First-principles data

[HSE06] aluminium nitride, aluminum-site tantalum, charge -1, spin 3/2, about Cs symmetry, nucleus: N with 3 Al at 1.82 to 1.86 Å and 1 Ta at 2.08 Å, 2.08 Å from the atom with the most spin, mean of 2 alike (remark: sensitive to the k-mesh): isotropic ¹⁴N hfcc = 2.22 MHz, axial part b of the ¹⁴N hyperfine interaction (A∥ = a_iso + 2b) = -0.99 MHz, spin density integrated over the atom's Voronoi cell = 0.144 electrons, local s-channel spin population (PAW-sphere projection) = 0.003 electrons, N_p↑ − N_p↓ in the atom's PAW sphere = 0.040 electrons